DFT results

With r2SCAN+SOC, we obtain for Ga$_6$PN$_3$Sb$_2$ (space group Cm) a density of states within about 0.4 eV of the Fermi level of 0.202 states/eV per atom.
With SCAN, we obtain for RhPt$_2$Al$_3$ (space group P4/mmm) a density of states within about 0.4 eV of the Fermi level of 0.360 states/eV per atom.
With v2-sregTM, we obtain for iron disilicide (FeSi$_2$) (space group Fmmm) a density of states within about 0.4 eV of the Fermi level of 0.316 states/eV per atom and a largest spin moment on one atom of 1.134 μB.
Calculations on CaFeCoSi2 (space group I-4m2) with PBEsol+SOC yield a density of states within about 0.4 eV of the Fermi level of 0.635 states/eV per atom.
With r2SCAN meta-GGA, we obtain for Si$_3$MoRu$_2$ (space group P4/mmm) a density of states within about 0.4 eV of the Fermi level of 0.469 states/eV per atom and a highest zone-centre vibration of the computed cell of 433.2 cm⁻¹.
Calculations on CrHfAs$_2$ (space group P-3m1) ((0001) biaxial strain, ε$_∥$ = +2%, ε$_⊥$ = 0) with DFT-LDA yield a density of states within about 0.4 eV of the Fermi level of 0.570 states/eV per atom and a largest spin moment on one atom of 2.728 μB.
With rev-vdW-DF2, we obtain for HfSeTe (space group P3m1) a density of states within about 0.4 eV of the Fermi level of 0.192 states/eV per atom.
Calculations on TiSeTe (space group F-43m) (cell parameters taken from HfSeTe) with DFT-LDA yield a density of states within about 0.4 eV of the Fermi level of 0.592 states/eV per atom.